Computed values

* OH-terminated α-cristobalite SiO2(101) with 4.9 single Si-OH groups per nm², loss peak (mostly the umbrella of CH3 bonded to Si) in the infrared difference spectrum (after less before, reacting groups only, field normal to the surface, 20 cm-1 line width) of the step O-SiMe3* + GaMe3 → O-GaMe2* + SiMe4 (earlier: SiMe3(NMe2) binds at O-H and loses NMe2 as HNMe2), 1.6 nm² supercell: r2SCAN+rVV10 (remark: not checked against measurements; the product may have lower forms) IR int. loss (normalized per cell, height-matched single line) 15 km/mol
* (V_N + 2H) defect near the interface of Si3N4 on the polar surfaces of GaN, d = 1.4 Å into GaN, interface 1: Ga-polar GaN(0001)/Si3N4: HISS (remark: one site in one model; the passivant doesn't stay bonded at the defect; its depth differs with its charge; the same calculation in HSE06 missed its lab check) +3/+1 CTL relative to the GaN VBM 2.35 eV
* surface reaction MoBr4_ads → MoBr3_ads + Br_ads on Mo(110) with 14.3 × 10¹⁴ cm⁻² of preadsorbed Al, 1.12 nm² surface supercell: r2SCAN+rVV10//rev-vdW-DF2 (remark: the same calculation in rev-vdW-DF2 missed its lab check on clean surfaces' barriers; the clean surface's value is doubtful) change in transition-state energy from the clean surface, with both energies relative to the gas 2.99 eV
* gaseous As(NH2)(OtBu)2, name: aminobis(tert-butoxy)arsine: ωB97M-V//ωB97X-D3(BJ) (remark: the ion is at best metastable) weight of As-centered 4p orbitals in the relaxed anion's excess-electron orbital 71 %, weight of O-centered 2p orbitals in the relaxed anion's excess-electron orbital 14 %, weight of N-centered 2p orbitals in the relaxed anion's excess-electron orbital 10 %, rms radius of the added electron's orbital at the anion equilibrium geometry 1.8 Å
* amorphous In2O3, In atom (bonded to 5 O at 2.06 to 2.25 Å), quenched, defect-free, sample ID 5: HSE06 on r2SCAN geometries (remark: such values missed their lab check, which had only other elements; a learned potential made the glass) ¹¹⁵In NQCC (C_Q) 256 MHz
* phosphorus in place of an tantalum atom in amorphous TaC, sample mean, one value per site: RPBE on r2SCAN geometries (remark: not checked against measurements; a learned potential made the glass; some hops don't start from their lowest state; sites were chosen for an easy hop of the host's atom) activation barrier for a jump into an adjacent vacant Ta site 0.56 eV
* CuAu-ordered GaAlAs2 [P-4m2], Ni on Ga's site, an ordered alloy, in the growth that favours it most, with chemical potentials relative to the elements of -0.36 eV for Ni and -0.67 eV for Ga: r2SCAN with HSE06 band edges (remark: the defect may not keep this charge in a larger cell; not checked against measurements) charge-state +2 formation energy (EF at the VB maximum) 1.87 eV, charge-state +1 formation energy (EF at the VB maximum) 1.68 eV
* breaking of the Si–N bond in the SiCN model compound Si(CH3)2(NH2)-NHSiH3 by HF combined with HCl under aqueous conditions, 1 M pre-complexed etchant, +3 explicit H2O, associative route: ωB97M-V/SMD//B3LYP-D4 (remark: this method missed its lab check; ωB97M-V's Si-N barriers are far below those from measured etch rates) Gibbs free energy barrier at 25 °C (largest rise from the reactants or any preceding minimum) 33.9 kJ mol⁻¹, decadic logarithm of the Eyring–Polanyi rate per bond in s⁻¹ at 25 °C with the pre-formed etchant complex at 1 mol dm⁻³ 6.9
* polar o-ZrO2 co-doped on the cation sublattice with La (3.12%) and V (3.12%), stress-free, Zr30LaVO64 SQS supercell, one configuration: PBEsol (remark: not checked against measurements) Hill bulk modulus, BH 183 GPa, Hill average of the shear modulus, μH 90 GPa
* Cd-doped layered hexagonal ZnS (50% of cation sites, layers held flat), stress-free, Zn24Cd24S48 SQS supercell, one configuration: HSE06 on r2SCAN+rVV10 geometries (remark: this method missed its lab check) calculated Eg (counting any defect levels) 2.4 eV
* gaseous InCl3, name: indium trichloride: G0W0@ωB97X-D3(BJ)//ωB97X-D3(BJ) (remark: not checked against measurements) binding energy of occupied level 2, counted from the highest, with levels of like energy grouped 12.2 eV, binding energy of occupied level 3, counted from the highest, with levels of like energy grouped 12.7 eV, binding energy of occupied level 4, counted from the highest, with levels of like energy grouped 13.4 eV, binding energy of occupied level 5, counted from the highest, with levels of like energy grouped 15.5 eV, binding energy of occupied level 6, counted from the highest, with levels of like energy grouped 24.6 eV, binding energy of occupied level 7, counted from the highest, with levels of like energy grouped 25.2 eV
* OH-terminated β-Ga2O3(010) with 5.8 terminal and 5.8 bridging hydroxyls per nm², Zr atom (in C9H17N2Zr; bonded to 2 N and 5 C, and to 3 O of the surface) of the adsorbed product of the step O-H* + ZrCp(NMe2)3 → O-Zr(C5H5)(NMe2)2* + HNMe2, adsorbate coverage of 0.73 per nm²: r2SCAN ΔSCF on r2SCAN+rVV10 geometries (remark: its lab check passed, but had no case like this; its calibration, in a metal, may not carry over; the product may have lower forms; less sure for a transition metal in a compound) Zr 3d5/2 binding energy (referenced to the vacuum level of the adsorbate-free surface, calibrated to one measured line) 186.20 eV
* ceria (CeO2), Ar in an interstitial position (Ar_{i}): r2SCAN with HSE06 band edges (remark: the carriers may be the host's own; a lower state may be missing; a further charge may be stable) lowest charge state that is stable 0.00 e
* hydroxylated (0001) slab of wurtzite ZnO (bridging OH: 5.6 nm⁻²), surface Zn atom (bonded to 4 O, and to F of the adsorbate; 1.2 Å below the adsorbate-free surface's top heavy atom) beside intact adsorbed BF3, adsorbate coverage of 0.92 per nm²: HSE06 ΔSCF on r2SCAN+rVV10 geometries (remark: its lab check passed, but had no case like this; the slab has an unscreened polarization field; the slab's own field lowers the top's lines by roughly 0.2 eV against the substrate's; its calibration, in a metal, may not carry over; a bond of the surface opens) Zn 2p3/2 binding energy (referenced to the vacuum level of the adsorbate-free surface, calibrated to one measured line) 1024.61 eV
* amorphous In-Ga oxide (In:Ga = 1:2), H atom (neighbours Ga at 1.58 Å (which has 3 O), Ga at 2.13 Å (3 O); nearest O at 2.58 and 2.76 Å) at an O vacancy holding one H (charge 0; as H on metal; the missing O was bonded to 1 In and 2 Ga; nearest metals Ga at 1.8 Å, Ga at 1.9 Å, In at 2.5 Å, In at 3.3 Å and Ga at 3.4 Å): HSE06 on r2SCAN geometries (remark: a learned potential made the glass; this form is never the stable one in HSE06) s-projected atomic spin population (PAW sphere) 0.014 electrons
* SiO2 on Si(111) (model 2), Si atom (bonded to 3 Si at 2.37 to 2.38 Å; 0.0 Å from the defect's centre; 1.2 Å into the Si from the interface) at a Si dangling bond (backed by three Si, a centre of the Pb family) (charge -1; 1.2 Å into the Si from the interface) in a stack: r2SCAN ΔSCF on HSE06 geometries (remark: atoms' shifts narrowly missed their lab check; one small model of the interface; the frozen core made Si's shifts 12% too large in test molecules) Si 2p binding energy shift with respect to the same atom without the defect -1.51 eV
* a-Ga-Zn-O (cation ratio Ga:Zn = 2:1), O atom (of a hydroxyl; neighbours Ga at 1.88 Å (which has 5 O), Zn at 2.01 Å (3 O); H at 0.969 Å; 0.97 Å from the defect) at interstitial H (charge -1; as a hydroxyl; nearest metals Ga at 2.4 Å, Zn at 2.5 Å, Zn at 3.1 Å, Ga at 3.1 Å and Zn at 3.2 Å): r2SCAN (remark: not checked against measurements; a learned potential made the glass; it may ionize in a larger cell; metals trap two of the electrons; without the cell's charged background, about 0.2 eV higher per unit of positive charge; with the core hole its sign may differ) initial-state ΔBE(O 1s) vs. the O mean in the defect-free film 0.04 eV, O 1s BE shift (initial state only, same atom, defective minus pristine) 0.27 eV
* GaSb, substitutional Se impurity at the Sb site (Se_{Sb}), optimal growth conditions for doping, Se at -1.35 eV and Sb at -0.42 eV on a chemical-potential scale where the pure elements are 0: r2SCAN+rVV10 with HSE06 band edges (remark: an unsure finite-size correction; not checked against measurements) charge-state +1 formation energy (EF at the VB maximum) 0.39 eV, ΔHf (EF = E_VBM + Eg/2) 0.82 eV
* monoclinic ZrO2, Si-Ti pair (Si_{Zr}–Ti_{Zr}), lowest formation energy configuration for each q: r2SCAN (remark: not checked against measurements) algebraically smallest eigenvalue of Pij, the elastic dipole tensor, in the 0 charge state (positive if the crystal expands) -13.4 eV, P2 (q = 0), elastic dipole tensor eigenvalue with P1 ≤ P2 ≤ P3 (positive for expansion) -6.9 eV, largest principal value of the elastic dipole tensor in charge state 0 (positive for lattice expansion) 3.8 eV
* polar o-HfO2 co-doped on the cation sublattice with Sr (3.12%) and Ta (6.25%), zero external stress, one Hf29Ta2SrO64 SQS supercell, one domain, index 1 for the long axis and 3 for the polar axis, pointing along P relative to fluorite: r2SCAN (remark: not checked against measurements) stiffness tensor element c11 363 GPa, stiffness tensor element c22 402 GPa, stiffness tensor element c33 391 GPa, stiffness tensor element c23 131 GPa, stiffness tensor element c13 106 GPa, stiffness tensor element c12 141 GPa
* pristine (111) facet of Pt, ordered monolayer of the carboxylic acid C9H18O2 (R-COOH → RCOO* + ½ H2, R = octyl), molecular coverage 5 nm⁻², 1 per periodic cell: BEEF-vdW on rev-vdW-DF2 geometries (remark: this kind of calculation missed its lab check; such changes were mostly too negative) work function change upon coating -2.02 eV
* zinc-blende ZnS, substitutional Ti impurity at the Zn site (Ti_{Zn}), charge +2, atom: Zn with 4 S at 2.30 to 2.46 Å, 3.9 Å from the defect: PBEsol ΔSCF on r2SCAN geometries (remark: such values missed their lab check, which had only other elements) Zn 2p core-level shift relative to the perfect crystal 0.80 eV
* an O vacancy with added NH near the interface of amorphous SiO2 on amorphous InGaZnO4, 1.3 Å into the amorphous InGaZnO4 from interface 1: HISS (remark: one site in one model; a lower structure may be missing; the passivant doesn't stay bonded at the defect; the defect moves or rebonds away from this site; an unsure charge correction; not checked against measurements) passivation reaction energy, atom exchange with N2 and H2 molecules, negative for an exothermic reaction, with the Fermi level at mid-gap of amorphous InGaZnO4 0.81 eV, energy change on passivating with NH3 and liberating H2 (negative if exothermic), EF at mid-gap of amorphous InGaZnO4 2.04 eV
* Si, S-Se pair (S_{Si}–Se_{Si}), charge +1, spin 1/2, about C3v symmetry, nucleus: Si with 4 Si at 2.35 to 2.36 Å, 3.86 Å from the atom with the most spin, mean of 3 alike: r2SCAN on HSE06 geometries (remark: probably depends on the cell's size; sensitive to the k-mesh; the isotropic part lacks core polarization) isotropic HFCC of ²⁹Si -14.2 MHz, anisotropic ²⁹Si hyperfine constant b (A∥ = a + 2b) -0.52 MHz
* a-In-Ga-O (cation ratio In:Ga = 3:1), O atom (bonded to 3 In and 1 Ga; 3.88 Å from the defect) at an O vacancy holding two H (charge 0; as two H on metals; the missing O was bonded to 4 In; nearest metals In at 2.2 Å, In at 2.2 Å, In at 2.2 Å, In at 2.4 Å and In at 3.7 Å): r2SCAN (remark: not checked against measurements; a learned potential made the glass; with the core hole its sign may differ) initial-state ΔBE(O 1s) vs. the O mean in the defect-free film 0.50 eV, O 1s BE shift (initial state only, same atom, defective minus pristine) 0.03 eV
* amorphous Al2O3 surface model (OH coverage = 7.2 nm⁻²), band of the Al-O stretch of OH bonded to Al (one mode per cell) at the reacting site after the step O-H* + HfCl4 → O-HfCl3* + HCl, 1.1 nm² supercell: PBEsol (remark: not checked against measurements; one small patch, and a learned potential made the glass; other bonds also changed, which the equation doesn't show; the product may have lower forms) per-cell infrared absorption intensity for light polarized normal to the surface 3.5 km/mol
* a-Hf2Si2O5N2, reaction Si-O + H2 → Si-H + H-O of one molecule with one Si-O bond, a single typical 1.63 Å bond between the attacked Si (bound to 1 O, 3 N) and the leaving O (bound to 2 Si, bond angle 132°): r2SCAN+rVV10 (remark: barely checked against measurements; a learned potential made the glass; probably about 0.2 eV too low, to judge by coupled cluster on molecules; the search is unsure in glasses with a metal; the highest of 2 saddles; the attacked bond doesn't fully break; a higher saddle may lie on the way; the search may have missed a lower form) ETS (vs. free gas + empty glass) 2.32 eV, barrier to reaction from the molecule's energetically most favourable state beside the bond 2.55 eV
* vacant As site near the boundary between Al2O3 and In0.5Ga0.5As(110), 5.0 Å into the In0.5Ga0.5As from interface 1, the upper (110) face of In0.5Ga0.5As against Al2O3, at a site bonded to 2 Ga + 2 In, Fermi level at the VBM of In0.5Ga0.5As, against grey As: HISS (remark: one site in one model; includes a wider rearrangement of the stack; not converged with the cell's size; not checked against measurements) E_f (q = -2) 5.29 eV, E_f (q = -3) 6.28 eV
* a-In-Zn-O (cation ratio In:Zn = 5:1), O atom (bonded to 3 In and 1 Zn; 2.94 Å from the defect) at interstitial H (charge +1; as a hydroxyl; nearest metals Zn at 2.3 Å, Zn at 2.3 Å, In at 2.5 Å, In at 2.6 Å and In at 2.7 Å): r2SCAN (remark: not checked against measurements; a learned potential made the glass; without the cell's charged background, about 0.2 eV higher per unit of positive charge; with the core hole its sign may differ) initial-state ΔBE(O 1s) vs. the O mean in the defect-free film -0.12 eV, O 1s BE shift (initial state only, same atom, defective minus pristine) 0.11 eV
* h-BN [P63/mmc], Mg on B's site next to O on N's site, at the measured lattice, charge +1, spin 1/2, about Cs symmetry, nucleus: N with 3 B at 1.44 to 1.45 Å, 2.43 Å from the atom with the most spin, mean of 2 alike, the lower in isotropic coupling's size of 2 such: DD-PBE0 on HSE06 geometries isotropic ¹⁴N hfcc 5.05 MHz, axial part b of the ¹⁴N hyperfine interaction (A∥ = a_iso + 2b) 1.71 MHz, atomic spin population (Voronoi partitioning) 0.027 electrons
* amorphous Ga-Zn oxide (Ga:Zn = 1:1), O atom (bonded to 1 Ga and 2 Zn at 1.85 to 1.93 Å), defect-free, quenched sample 3: r2SCAN (remark: such values missed their lab check; a learned potential made the glass) nuclear quadrupole coupling constant C_Q of ¹⁷O 4.85 MHz, EFG asymmetry parameter η 0.60
* monoclinic ZnGaInO4 [No. 10], substitutional Au impurity at the Ga site (Au_{Ga}), Ga and Zn ordered in rows, charge -1, spin 1/2, about Cs symmetry, nucleus: O with 1 Ga at 1.91 Å, 2 Zn at 2.03 Å and 1 Au at 2.14 Å, 2.14 Å from the atom with the most spin: PBEsol on HSE06 geometries ¹⁷O hyperfine coupling (Axx + Ayy + Azz)/3 -37.8 MHz, ¹⁷O anisotropic hfi parameter (A∥ − a)/2 -17.8 MHz, nuclear quadrupole coupling constant of ¹⁷O -1.97 MHz, atomic spin population (Voronoi partitioning) 0.111 electrons